First-principles data

r2SCAN run on SiC (space group F-43m), Ta on Si's site at the C core of the 90° Shockley partial, Burgers vector 1/6⟨112⟩, line along ⟨110⟩, glide plane (111), core structure: glide set, with the double-period reconstruction, one defect per 12.3 Å of line (remark: not checked against measurements) finished: transition level above the bulk valence band (+1/0, at the core) = 1.04 eV, transition level above the bulk valence band (0/-1, at the core) = 1.17 eV
r2SCAN run on InP (space group F4̄3m, cubic), Cu_In substitutional defect at a 30° Shockley partial with In core, Burgers vector 1/6⟨112⟩, line along ⟨110⟩, glide plane (111), core structure: glide set, with its core atoms paired along the line, one defect per 16.7 Å of line (remark: not checked against measurements) finished: transition level above the bulk valence band (0/-1, in the bulk) = 0.20 eV, transition level above the bulk valence band (-1/-2, in the bulk) = 0.51 eV
r2SCAN run on C (space group Fd3̄m, cubic), Na interstitial at the 30° Shockley partial dislocation, Burgers vector 1/6⟨112⟩, line along ⟨110⟩, glide plane (111), core structure: glide set, with its core atoms paired along the line, one defect per 10.1 Å of line (remark: not checked against measurements) finished: transition level above the bulk valence band (+1/0, at the core) = 2.81 eV, transition level above the bulk valence band (0/-1, at the core) = 3.74 eV, transition level above the bulk valence band (+1/0, in the bulk) = 3.20 eV, transition level above the bulk valence band (0/-1, in the bulk) = 3.87 eV
r2SCAN run on GaP (space group F-43m), Si on P's site at the Ga core of the 90° Shockley partial, Burgers vector 1/6⟨112⟩, line along ⟨110⟩, glide plane (111), core structure: glide set, with the double-period reconstruction, one defect per 15.4 Å of line (remark: not checked against measurements; includes the potential of a charged line, which depends on the cell) finished: transition level above the bulk valence band (+1/-1, at the core) = 0.82 eV
r2SCAN run on AlAs (space group F4̄3m, cubic), Fe_Al substitutional defect at a 30° Shockley partial with Al core, Burgers vector 1/6⟨112⟩, line along ⟨110⟩, glide plane (111), core structure: glide set, with its core atoms paired along the line, one defect per 16.1 Å of line (remark: not checked against measurements) finished: transition level above the bulk valence band (0/-1, in the bulk) = 0.98 eV
r2SCAN run on GaN (space group P6₃mc, hexagonal), N-site As at an a-type TED, Burgers vector 1/3⟨11-20⟩, line along [0001], glide plane (1-100), core structure: 8 ring, one defect per 10.4 Å of line (remark: not checked against measurements) finished: transition level above the bulk valence band (+2/0, at the core) = 0.98 eV, transition level above the bulk valence band (0/-2, at the core) = 1.92 eV, transition level above the bulk valence band (+1/0, in the bulk) = 0.07 eV
r2SCAN run on AlSb (space group F4̄3m, cubic), Ge_Al at the Sb core of the 30° Shockley partial dislocation, Burgers vector 1/6⟨112⟩, line along ⟨110⟩, glide plane (111), core structure: glide set, with its core atoms paired along the line, one defect per 17.5 Å of line (remark: not checked against measurements; includes the potential of a charged line, which depends on the cell) finished: transition level above the bulk valence band (+1/-1, at the core) = 0.56 eV
HSE06 on r²SCAN geometries run on AlN (space group P6₃mc, hexagonal), Al-site Ni at an a-type TED, Burgers vector 1/3⟨11-20⟩, line along [0001], glide plane (1-100), core structure: 4 ring, one defect per 10.0 Å of line (remark: not checked against measurements) finished: transition level above the bulk valence band (-1/-2, in the bulk) = 4.77 eV
HSE06 on r²SCAN geometries run on GaAs (space group F4̄3m, cubic), interstitial Zn at the Ga-core 90° Lomer dislocation, Burgers vector 1/2⟨110⟩, line along ⟨110⟩, glide plane (001), core structure: 5/7 ring, one defect per 16.0 Å of line (remark: not checked against measurements; includes the potential of a charged line, which depends on the cell; the crystal between the cell's cores is strongly sheared) finished: transition level above the bulk valence band (+2/0, at the core) = 0.65 eV
HSE06 on r²SCAN geometries run on Ge (space group Fd3̄m, cubic), substitutional Au on the Ge site at a perfect screw dislocation, Burgers vector 1/2⟨110⟩, line along ⟨110⟩, core structure: glide set, reconstructed with a double period, one defect per 16.1 Å of line (remark: not checked against measurements; an electronic state is unsure) finished: transition level above the bulk valence band (-2/-3, in the bulk) = 0.77 eV